Computed values

HSE06-D3(BJ)//r2SCAN+rVV10 gives the reaction CH3(g) + H* → CH4(g) (abstraction by a radical) at a surface Si atom on H-covered 3C-SiC(001)-2×1 (1.52 nm² cell) (remark: not checked against measurements) an adsorption energy before reaction (negative if bound) of -0.18 eV, an overall reaction energy, from separated reactants to separated products of -0.97 eV, an E(adsorbed products) − E(separated reactants), before desorption of -1.10 eV and a desorption energy of the gaseous product of 0.13 eV.

RPBE//r2SCAN+rVV10 gives the etch step (*Ge)2(*SiH)SiH + HCl(g) → (*Ge)2SiHCl + *SiH2 (HCl breaking the Si-Si dimer bond; Ge in place of two of the site's Si neighbours) on Si(100)-(2×1), with one H on each dimer atom (1.18 nm² cell) (remark: not checked against measurements) an adsorption energy before reaction (negative if bound) of 0.08 eV and an energy of reaction, separated reactants to product of -0.46 eV.

HSE06-D3(BJ)//r2SCAN+rVV10 gives the reaction SiH4(g) + Cl* → H* + SiH3Cl(g) (exchange with a surface group; the two bonds swap partners) at a surface Ge atom on Ge(111)-Cl surface (1.25 nm² cell) (remark: not checked against measurements) an adsorption energy before reaction (negative if bound) of -0.18 eV, an overall reaction energy, from separated reactants to separated products of -0.22 eV, an E(adsorbed products) − E(separated reactants), before desorption of -0.53 eV and a desorption energy of the gaseous product of 0.31 eV.

HSE06-D3(BJ)//r2SCAN+rVV10 predicts that the etch step ClF3(g) → ClF2 (on 1 O) + F (on 1 Ti) (ClF3 breaking its Cl-F bond) on TiO₂(101) (anatase, clean surface) (1.16 nm² cell) (remark: not checked against measurements) has a reactant adsorption energy (negative if bound) of -0.78 eV and a relative energy of the product (separated reactants = 0) of -1.26 eV.

RPBE//r2SCAN+rVV10 predicts that the ligand transfer F* + SiHCl(CH3)2 → Cl* + SiHF(CH3)2, which hands Cl to a top Zr atom (originally bonded to 6 F) on β-ZrF₄(1̄11) slab (1.80 nm² cell) (remark: not checked against measurements) has an adsorption energy before reaction (negative if bound) of 0.32 eV, a net reaction energy including product desorption, relative to the separated reactants of 0.02 eV, an energy of the adsorbed products relative to the separated reactants, before desorption of 0.52 eV and a product desorption energy of -0.50 eV.

ωB97M-V//r2SCAN+rVV10 predicts that the reaction O-H* + HfBr4 → O-HfBr3* + HBr (first ligand exchange) on hydroxylated monoclinic-phase HfO₂ (1̄11), OH site density 2.3 per nm² terminal plus 2.3 per nm² bridging (1.31 nm² cell) (remark: not checked against measurements) has an adsorption energy before reaction (negative if bound) of -3.07 eV.

HSE06-D3(BJ)//r2SCAN+rVV10 predicts that the reaction PH3(g) → PH2* + H* (dissociative adsorption; PH2 goes to the Ga atom and H to the P atom) at two bonded surface atoms (bare Ga and bare P) on clean GaP(110) (1.25 nm² cell) (remark: not checked against measurements) has a reactant adsorption energy (negative if bound) of -1.01 eV and a final-state energy referenced to the separated reactants of -1.00 eV.

ωB97M-V//r2SCAN+rVV10 with a CCSD(T) cluster correction predicts that the reaction O-H* + Si2H6 → O-SiH3* + SiH4 (first ligand exchange) on amorphous SiO₂ with 4.1 OH groups per square nanometer (1.45 nm² cell) (remark: not checked against measurements; one patch of a glass that a learned potential made) has an adsorption energy before reaction (negative if bound) of -0.56 eV, an overall reaction energy, from separated reactants to separated products of -1.19 eV, an E(adsorbed products) − E(separated reactants), before desorption of -1.53 eV and a desorption energy of the gaseous product of 0.34 eV.

HSE06-D3(BJ)//r2SCAN+rVV10 predicts that the ligand transfer F* + Ga(NMe2)3 → NMe2* + GaF(NMe2)2, which hands NMe2 to a top Hf atom (originally bonded to 6 F) on HfF4(100) (1.52 nm² cell) (remark: not checked against measurements) has an adsorption energy before reaction (negative if bound) of -2.45 eV, a net reaction energy including product desorption, relative to the separated reactants of -0.06 eV, an energy of the adsorbed products relative to the separated reactants, before desorption of -1.90 eV and a product desorption energy of 1.84 eV.

rev-vdW-DF2//r2SCAN+rVV10 gives the reaction H2S → SH* + H* (dissociative adsorption) on O-precovered Ru(0001) (0.25 ML, hcp hollows, 2×2 overlayer) (1.01 nm² cell) (remark: not checked against measurements) an adsorption energy before reaction (negative if bound) of -1.27 eV, a product energy referenced to the separated reactants of -0.98 eV and an E_rxn at the most stable site found (product vs. separated reactants) of -1.81 eV.

rev-vdW-DF2//r2SCAN+rVV10 gives the etch step HBr(g) → Br (on 1 Ir) + H (on 1 O) (HBr splitting its H-Br bond, starting over Ir and O) on Ir(111), with a quarter layer of O in fcc hollows (2×2) (1.02 nm² cell) (remark: not checked against measurements) an adsorption energy before reaction (negative if bound) of -0.63 eV and an energy of reaction, separated reactants to product of -1.29 eV.

rev-vdW-DF2//r2SCAN+rVV10 gives the reaction PH3(g) → PH2* + H* (dissociative adsorption) at the two atoms of one dimer (bare Si and bare Si) on adsorbate-free Si₀.₅Ge₀.₅(001)-(2×1) (2.46 nm² cell) (remark: not checked against measurements; one random arrangement of the alloy) an adsorption energy before reaction (negative if bound) of -1.18 eV and a product energy referenced to the separated reactants of -2.03 eV.

RPBE//r2SCAN+rVV10 gives the reaction PH3(g) + CH3* → PH2* + CH4(g) (exchange with a surface group; the molecule's H atom bonds to the surface group's C atom, and the rest of the molecule stays on the surface) at a surface Ga atom on otherwise clean GaAs(001)-c(4×4)α (a neighbouring As bears H, the dimer is the middle one of its block, 1.28 nm² cell) (remark: not checked against measurements) an adsorption energy before reaction (negative if bound) of -0.15 eV, an overall reaction energy, from separated reactants to separated products of 0.11 eV, an E(adsorbed products) − E(separated reactants), before desorption of 0.21 eV and a desorption energy of the gaseous product of -0.11 eV.

rev-vdW-DF2//r2SCAN+rVV10 gives the reaction O-H* + Zr(NEtMe)4 → O-Zr(NEtMe)3* + HNEtMe (first ligand exchange) on hydroxyl-terminated α-Al₂O₃(0001), 15.3 bridging OH per nm² (1.37 nm² cell) (remark: not checked against measurements) an adsorption energy before reaction (negative if bound) of -1.13 eV, a reaction energy ΔE, separated reactants → separated products, at the most favorable site found of -1.95 eV and an E(adsorbed products) − E(separated reactants), before desorption of -0.73 eV.

RPBE//r2SCAN+rVV10 predicts that the reaction Si2H6(g) → SiH3* + SiH3* (dissociative adsorption) at the two atoms of one dimer (bare Si and bare Si) on hydrogen-covered Si(001)-(2×1) surface, apart from the reaction site, with one tin atom directly underneath that site (2.36 nm² cell) (remark: not checked against measurements) has an adsorption energy before reaction (negative if bound) of 0.13 eV and a product energy referenced to the separated reactants of -1.80 eV.

RPBE//r2SCAN+rVV10 predicts that the etch step CH3Cl(g) → CH3 (on 1 N) + Cl (on 1 Si) (CH3Cl breaking its C-Cl bond) on bare β-Si3N4(0001) (1.50 nm² cell) (remark: not checked against measurements; the surface is metastable, as it has a lower form) has an adsorption energy before reaction (negative if bound) of -0.34 eV and an energy of reaction, separated reactants to product of -1.75 eV.

RPBE//r2SCAN+rVV10 predicts that the ligand transfer O* + Htfac → O-H* + tfac* (tfac = trifluoroacetylacetonate), which hands tfac to a top Mo atom (originally bonded to 6 O) on clean (010)-oriented α-MoO₃ slab (1.29 nm² cell) (remark: not checked against measurements; the slab may be too thin) has an adsorption energy before reaction (negative if bound) of 0.22 eV and an energy of reaction, separated reactants to product of 1.90 eV.

HSE06-D3(BJ)//r2SCAN+rVV10 predicts that the etch step *ZrF2 + *O + HF(g) → *ZrF2-F + *O-H (HF splitting its H-F bond; once the site has reacted with 2 HF) on bare monoclinic ZrO2(-111) (1.33 nm² cell) (remark: not checked against measurements) has an adsorption energy before reaction (negative if bound) of -0.89 eV.

RPBE//r2SCAN+rVV10 gives the ligand transfer F* + SiHCl(CH3)2 → Cl* + SiHF(CH3)2, which hands Cl to a top Ga atom (originally bonded to 3 F and 2 O) on fluorinated β-Ga2O3(010), with 11.6 F per nm² (1.37 nm² cell) (remark: not checked against measurements; the surface is metastable, as it has a lower form) an adsorption energy before reaction (negative if bound) of 0.10 eV and an energy of the adsorbed products relative to the separated reactants, before desorption of 1.01 eV.

RPBE//r2SCAN+rVV10 predicts that the etch step CHF3(g) → CHF2 (on 1 O) + F (on 2 Zn) (CHF3 breaking its C-F bond) on pristine (101̄0) facet of hexagonal wurtzite ZnO (1.34 nm² cell) (remark: not checked against measurements) has a reactant adsorption energy (negative if bound) of 0.08 eV and a relative energy of the product (separated reactants = 0) of -0.35 eV.

ωB97M-V//r2SCAN+rVV10 predicts that the reaction O-AlMe(OiPr)* + H2O → O-Al(OH)(OiPr)* + CH4 (co-reactant's ligand exchange; following O-H* + AlMe2(OiPr) → O-AlMe(OiPr)* + CH4; the grafted Al is bonded to two O of the surface) on amorphous InGaZnO4 with 6.9 OH per nm² (1.16 nm² cell) (remark: not checked against measurements; one patch of a glass that a learned potential made) has an adsorption energy before reaction (negative if bound) of -0.86 eV, an overall reaction energy, from separated reactants to separated products of -1.40 eV, an E(adsorbed products) − E(separated reactants), before desorption of -1.57 eV and a desorption energy of the gaseous product of 0.17 eV.